Simulation summary

## GaIrFe (space group C2/m)
r2SCAN+rVV10 results
magnetic moment: 1.03 μ_B/atom

## Sb$_{4}$As$_{2}$Te$_{3}$ (space group P$\bar{6}$m2)
r2SCAN+rVV10 results
magnetic moment: 0.00 μ_B/atom

## SnAuSrF$_{7}$ (space group Cmme)
DFT-r2SCAN results
magnetic moment: 0.00 μ_B/atom

## TcW$_{4}$ (space group P4$_{2}$/mmc)
DFT-r2SCAN results
magnetic moment: 0.00 μ_B/atom

## Mn$_{2}$Be$_{4}$B$_{2}$O$_{11}$ (space group Cc)
DFT-HSE06 results
magnetic moment: 0.00 μ_B/atom

## Al$_{3}$BiTe$_{6}$ (space group P1)
r2SCAN+rVV10 results
magnetic moment: 0.00 μ_B/atom

## NbN2 (space group I4/mmm)
DFT-r2SCAN results
magnetic moment: 0.00 μ_B/atom

## ordered Cs$_{0.25}$Rb$_{0.75}$Au (space group R$\bar{3}$m)
DFT-r2SCAN results
magnetic moment: 0.00 μ_B/atom

## In$_{3}$YO$_{6}$ (space group P1)
DFT-r2SCAN results
magnetic moment: 0.00 μ_B/atom

## BaB$_{4}$O$_{7}$ (space group Pmn2$_{1}$)
DFT-r2SCAN results
magnetic moment: 0.00 μ_B/atom

## Ti$_{8}$Ni$_{2}$CaNaN$_{12}$ (space group Pmma)
DFT-r2SCAN results
remark: the magnetic order is undecided
magnetic moment: 0.00 μ_B/atom

## GaBe$_{2}$CuSe$_{4}$ (space group I$\bar{4}$)
DFT-r2SCAN results
magnetic moment: 0.00 μ_B/atom

## VCoY$_{2}$N$_{4}$ (space group P$\bar{1}$)
DFT-r2SCAN results
magnetic moment: 0.00 μ_B/atom

## AlNbZr (space group Pmm2)
DFT-r2SCAN results
magnetic moment: 0.00 μ_B/atom

## VMgCuCaSe$_{4}$ (space group P2$_{1}$/m)
DFT-r2SCAN results
remark: the magnetic order is undecided
magnetic moment: 0.25 μ_B/atom

## Sr$_{5}$BaAs$_{3}$ (space group Cm)
DFT-r2SCAN results
remark: the magnetic order is undecided
magnetic moment: 0.28 μ_B/atom

## NiY$_{2}$SrO$_{5}$ (space group Immm)
r2SCAN+U results
magnetic moment: 0.00 μ_B/atom

## Cu$_{2}$Nd$_{2}$O$_{5}$ (space group Pbam)
DFT-r2SCAN results
remark: 4f moments left out
magnetic moment: 0.00 μ_B/atom

## hexagonal GaYO$_{3}$ (space group P6$_{3}$cm)
DFT-r2SCAN results
magnetic moment: 0.00 μ_B/atom

## PtNi$_{8}$ (space group I4/mmm)
DFT-r2SCAN results
magnetic moment: 0.72 μ_B/atom

## V$_{3}$Al$_{5}$Be$_{4}$O$_{16}$ (space group P2$_{1}$/m)
r2SCAN+U results
magnetic moment: 0.00 μ_B/atom

## Ti$_{2}$Se (space group P4/nmm)
DFT-r2SCAN results
remark: the magnetic order is undecided
magnetic moment: 0.34 μ_B/atom

## Bi2Te3-type In2Te3 (space group R-3m)
r2SCAN+rVV10 results
magnetic moment: 0.00 μ_B/atom

## In$_{2}$V$_{4}$NbSc (space group P4/mmm)
DFT-r2SCAN results
magnetic moment: 0.00 μ_B/atom

## W$_{2}$SnZrN$_{6}$ (space group C2/c)
r2SCAN+rVV10 results
magnetic moment: 0.00 μ_B/atom

## Ta3Be12C10 (space group P4/mmm)
DFT-r2SCAN results
magnetic moment: 0.00 μ_B/atom

## GaCuPd$_{5}$CoS$_{2}$ (space group I$\bar{4}$m2)
DFT-r2SCAN results
remark: the magnetic order is undecided
magnetic moment: 0.24 μ_B/atom

## Bi2CoTe5 (space group P-1)
r2SCAN+rVV10 results
magnetic moment: 0.00 μ_B/atom

## Ru$_{2}$VB (space group Cmce)
DFT-r2SCAN results
remark: the magnetic order is undecided
magnetic moment: 0.00 μ_B/atom

## Cu4Co2O5 (space group Pc)
r2SCAN+U results
magnetic moment: 0.01 μ_B/atom

## Sn$_{3}$PtTa$_{2}$ (space group Pmma)
DFT-PBEsol results
magnetic moment: 0.00 μ_B/atom

## Co$_{2}$BaGeO$_{6}$ (space group I4/mmm)
r2SCAN+U results
magnetic moment: 0.00 μ_B/atom